Calculated properties

1. hydroxylated (001) face of monoclinic-phase HfO₂ bearing 7.6 bridging OH groups per square nanometer, surface Hf atom (bonded to 6 O, and to F of the adsorbate; 1.5 Å below the adsorbate-free surface's top heavy atom) beside reacted MoF6 (split into F5MoO (with O from the slab, on Hf) and F (on Hf)), surface concentration Γ = 0.95 nm⁻²: HSE06 ΔSCF on r2SCAN+rVV10 geometries (remark: its lab check passed, but had no case like this; other products may be lower; less sure for a transition metal in a compound) core-level Hf 4f7/2 binding-energy shift (relative to the substrate's own line) 0.60 eV